Computed values

LDA on PBEsol geometries run on cubic rhodium aluminide (Pm-3m, #221), anti-site disordering, long-range order parameter 0.75, where 1 is ordered and 0 random finished: density of states at the Fermi level = 0.42 states/(eV atom), excess energy per atom over the defect-free crystal = 0.248 eV atom⁻¹
rev-vdW-DF2 run on HCHO* on CH-precovered Ir(111), 3.9 CH nm⁻², 1.03 nm² cell (remark: this method missed its lab check on clean surfaces) finished: chemisorption or physisorption energy (negative if bound) = -0.85 eV
transition-state theory on optB88-vdW//r2SCAN+rVV10 run on clean tungsten (110) surface, (tert-butylimido)tris(dimethylamido)tantalum adsorbed on a full inhibitor layer of aniline (bound by aniline → C6H6N* + ½ H2; 2.0 per nm²), 1.48 nm² cell, gas at 10 Pa (remark: not checked against measurements; with estimated vibrations) finished: log10 of the fractional coverage of physisorbed or chemisorbed intact molecules in equilibrium with the gas at 250 °C, not counting reactions = -4.7
optB88-vdW//rev-vdW-DF2 run on NH2(a) → NH(a) + H(a) on Si-terminated t-MoSi2(112) predosed to a coverage of 9.7 N atoms/nm², 1.24 nm² cell (remark: the same calculation in rev-vdW-DF2 missed its lab check on clean surfaces' barriers; the surface itself rearranges; the layer rearranges into a lower form than its reference; the layer has a lower arrangement that the search missed; the barrier may be too high, as the path starts above the reactants' lowest state; may include a further rebuilding of the surface; the barrier may be too low, as DFT didn't follow the whole path) finished: reverse reaction barrier with respect to separately adsorbed products = 2.51 eV
scalar-relativistic r2SCAN run on pair of neutral N and Ar atoms in vacuum, lowest electronic state found, positive if the Ar end is positive finished: net electric dipole at a pair distance of 0.35 Å = 0.85 D, net electric dipole at a pair distance of 0.4 Å = 0.34 D, net electric dipole at a pair distance of 0.45 Å = -0.67 D, net electric dipole at a pair distance of 0.5 Å = -2.09 D, net electric dipole at a pair distance of 0.6 Å = -1.11 D, net electric dipole at a pair distance of 0.7 Å = -1.01 D
RPBE//rev-vdW-DF2 run on SiFN(CH3)2 adsorbed on Si-terminated tetragonal WSi2(112) (remark: the same calculation in rev-vdW-DF2 missed its lab check) finished: formation energy with gas-phase CH4, NH3, SiH4, HF and H2 molecules as reference = 0.82 eV
PBEsol ΔSCF on r2SCAN+rVV10 geometries run on bare Ru(0001), Hf atom (bonded to 4 Cl, and to 2 Ru of the surface) of intact adsorbed HfCl4, coverage 0.99 per nm² (remark: its lab check passed, but had no case like this; its calibration, in a metal, may not carry over; less sure for a transition metal in a compound) finished: binding energy E_b of the hafnium 4f7/2 level with respect to the Fermi energy after calibration to one experimental line = 15.34 eV
HSE06 on r2SCAN geometries run on amorphous In-Ga mixed oxide with a molar In-to-Ga ratio of 3:1, Ga atom (bonded to 4 O; 2.49 Å from the defect) at interstitial H (charge +1; as a hydroxyl; nearest metals Ga at 2.4 Å, In at 2.5 Å, Ga at 2.5 Å, In at 2.5 Å and In at 2.6 Å) (remark: such values missed their lab check; a learned potential made the glass; the structure isn't a minimum in HSE06; the sign means little, as η is near 1) finished: ⁷¹Ga quadrupole coupling constant (C_Q) = 8.1 MHz
PBE0-D3(BJ)/SMD//B3LYP-D4 run on the aqueous reaction NH2OH + Ta(O)(OH)2(OTa(O)(OH)2) → Ta(O)(OH)2(ONH2) + Ta(O)(OH)3, undissociated molecules at 1 mol/L in pure water, no explicit solvent (remark: checked against only a few measurements) finished: Gibbs free energy change for the reaction at 25 °C = -12.2 kJ/mol
rev-vdW-DF2 run on single Pb atom on freestanding pristine monolayer 1H-NbS2 (remark: the same calculation in r2SCAN+rVV10 missed its lab check) finished: E_ads at the most favorable site, referenced to the isolated atom, positive for binding = 4.14 eV, energy of the transition state for crossing the sheet, with the free atom as zero = 1.70 eV, E_f at the lowest-energy site (μ_Pb = bulk Pb) = -0.99 eV, saddle-point energy for Pb permeation through the sheet, relative to bulk Pb = 4.85 eV
transition-state theory on HSE06-D3(BJ)//r2SCAN+rVV10 run on amorphous Al2O3 with 7.2 OH/nm², reaction O-[C4H12NSi]* + Mo(NtBu)2(NMe2)2 → O-Mo(NtBu)2(NMe2)* + [C4H12NSi]NMe2 (Mo(NtBu)2(NMe2)2 = bis(tert-butylimido)bis(dimethylamido)molybdenum) at a full inhibitor layer of bis(dimethylamino)dimethylsilane (bound by SiMe2(NMe2)2 + H* → SiC4H12N* + C2H7N; 1.8 per nm²), 1.11 nm² cell, gas at 10 Pa (remark: not checked against measurements; a higher saddle may lie on the way; an unconfirmed saddle; crowded by its periodic images; one patch of a glass that a learned potential made; the separated products may be too high; the slab has a lower form; with estimated vibrations) finished: log₁₀ of the net reaction rate per surface site (s⁻¹) at 150 °C, side reactions ignored = -42.1, log₁₀ of the net reaction rate per surface site (s⁻¹) at 250 °C, side reactions ignored = -35.3, log₁₀ of the net reaction rate per surface site (s⁻¹) at 350 °C, side reactions ignored = -30.7
ωB97M-V/SMD//B3LYP-D4 run on wet-etch step in which NH3 in water breaks the Si-O bond of the SiO2 cluster model Si(OSiH3)2(OH)-OSiH3, 3 further explicit waters, etchant at 1 mol/L, an alternative to the lowest path found, associative path (remark: this method missed its lab check) finished: largest free energy barrier at 25 °C measured from the reactants or any preceding minimum = 121.6 kJ/mol
binary-encounter-Bethe (BEB) theory on Hartree-Fock orbitals with an ωB97M-V threshold run on gaseous BH2(NEt2), name: (diethylamino)borane (remark: not checked against measurements) finished: total electron-impact ionization cross section at 10 eV = 0.0874 Å², total electron-impact ionization cross section at 12 eV = 0.364 Å², total electron-impact ionization cross section at 15 eV = 1.40 Å², total electron-impact ionization cross section at 20 eV = 4.62 Å², total electron-impact ionization cross section at 30 eV = 9.69 Å², total electron-impact ionization cross section at 50 eV = 14.0 Å²
DLPNO-CCSD(T)/CBS//B3LYP-D4 plus ωB97M-V/SMD solvation run on Si–N bond cleavage by aqueous HF2⁻ in the silicon nitride cluster model Si(NH2)(OH)2-NH2, 3 further explicit waters, etchant at 1 mol/L, associative path (remark: this method missed its lab check; the change with temperature is unreliable; ωB97M-V's Si-N barriers are far below those from measured etch rates) finished: log10(k_Eyring/s⁻¹) per bond at 80 °C with 1 mol/L etchant = 4.6
PBEsol + a wind-force scattering model run on cubic aluminum (Fm-3m, #225), Ru solute–vacancy exchange jump into a neighboring Al site, 2.83 Å jump with fractional vector 0, 0.5, 0.5 (remark: the same calculation in r2SCAN missed its lab check) finished: electron-wind parameter K = ρZ_wind for I ∥ jump vector, counted negative when the wind drives the atom along the electron flow = -910 μΩ-cm
RPBE//rev-vdW-DF2 run on reaction Ti(N(CH3)2)2(Cp)* → Ti(N(CH3)2)2* + (Cp)* on Al-terminated γ-TiAl(110) (remark: this method puts whole depositions too far uphill; may include the slab's own magnetism) finished: ΔE_rxn (species adsorbed separately) = 0.26 eV
r²SCAN run on 4H-silicon carbide, Cl_C-Si_C, 4H polytype, charge +1, Cs symmetry, local vibrational mode: the 2nd highest of 3, in a phonon gap (remark: its lab check passed, but had no case like this; the structure may be metastable in r2SCAN) finished: harmonic frequency ω = 685 1/cm, harmonic vibrational frequency with silicon-30 substituted for the defect's silicon-28 atom = 675 1/cm
r2SCAN+rVV10 run on amorphous HfO2 with 6.7 OH per nm², H2 adsorbed on a full inhibitor layer of 3-hexyne (bound by hexyne + H* → C6H11*; 2.5 per nm²), 1.19 nm² cell (remark: one patch of a glass that a learned potential made) finished: shortest distance from the molecule's H to the surface's Hf = 2.77 Å, q_Bader of the adsorbed molecule = 0.00 e
one-shot HSE06 on r2SCAN+rVV10 orbitals and geometries run on free-standing (011) slab of polar orthorhombic (Pca21) Hf0.5Zr0.5O2 with 8 cation layers, polar axis c, Hf and Zr in alternate planes, with 1 HCl taken up on each face per 37 Å² cell (remark: not checked against measurements; includes the effect of the field from its faces' net charge; it may have no barrier to the lower form; rough, as the bare film leaves this phase; only metastable) finished: average adsorption energy E_ads per HCl molecule, referenced to the clean slab (negative if favourable) = -1.130 eV
LC-ωPBE-D3(BJ)/SMD//B3LYP-D4 run on the aqueous cleavage of the Si-N bond of Si(NHSiH3)F2-NHSiH3 (a cluster model of silicon nitride) by F⁻, 3 further explicit waters, etchant at 1 mol/L, associative path (remark: this method missed its lab check; the change with temperature is unreliable; ωB97M-V's Si-N barriers are far below those from measured etch rates) finished: log10(k_Eyring/s⁻¹) per bond at 80 °C with 1 mol/L etchant = 2.2
r²SCAN run on amorphous In2O3, In atom (with a share of the trapped electrons; neighbours O at 2.18, 2.19, 2.20 and 2.25 Å; nearest metal In at 3.04 Å; 2.29 Å from the defect) at interstitial H (charge -1; as a hydroxyl; nearest metals In at 2.3 Å, In at 2.6 Å, In at 2.7 Å, In at 2.8 Å and In at 3.0 Å) (remark: not checked against measurements; a learned potential made the glass; it may ionize in a larger cell; metals trap two of the electrons, and in HSE06 such forms are almost never as stable as charge +1; includes a lasting rearrangement of the glass; without the cell's charged background, about 0.2 eV higher per unit of positive charge; with the core hole its sign may differ) finished: In 1s binding energy shift in the initial-state approximation, relative to the In mean in the pristine film = 0.68 eV, ΔE_B(In 1s, initial state) with respect to the same site in the defect-free cell = 0.27 eV
HSE06 on r2SCAN geometries run on amorphous In-Ga-Zn-O (In:Ga:Zn = 1:1:2), O atom (bonded to 1 In, 1 Ga and 2 Zn at 2.06 to 2.14 Å), defect-free, quenched sample 3 (remark: such values missed their lab check; a learned potential made the glass) finished: ¹⁷O quadrupole coupling C_Q (eQV_zz/h) = 1.81 MHz
rev-vdW-DF2 run on W_5 on bare wz-ZnO(10-10), lowest form found, unreacted with the surface (remark: the same calculation in r2SCAN+rVV10 missed its lab check; a larger cell may hold a lower, longer shape; rests on an intact structure that is metastable against reacting with the surface; a cluster reacted with the surface in this method; the flat form isn't level) finished: island binding energy per atom with respect to well-separated adatoms (> 0 if bound) = 3.14 eV, energy required to detach a single atom from the cluster onto the bare surface as an isolated adatom = 4.12 eV, excess energy per atom relative to the bulk metal = 2.61 eV, average binding energy per atom of the supported cluster, free-atom reference (positive = bound) = 6.12 eV, fragmentation energy into adsorbed clusters of 3 and 2 atoms = 3.99 eV
r²SCAN run on amorphous In-Ga-Zn-O (In:Ga:Zn = 4:2:3), In atom (bonded to 5 O; 3.59 Å from the defect) at an O vacancy holding one H (charge +1; as H on metal; the missing O was bonded to 2 In and 1 Zn; nearest metals In at 2.0 Å, Zn at 2.1 Å, In at 2.1 Å, Ga at 3.5 Å and In at 3.5 Å) (remark: not checked against measurements; a learned potential made the glass; without the cell's charged background, about 0.2 eV higher per unit of positive charge; with the core hole its sign may differ) finished: In 1s binding energy shift in the initial-state approximation, relative to the In mean in the pristine film = 0.24 eV, ΔE_B(In 1s, initial state) with respect to the same site in the defect-free cell = 0.33 eV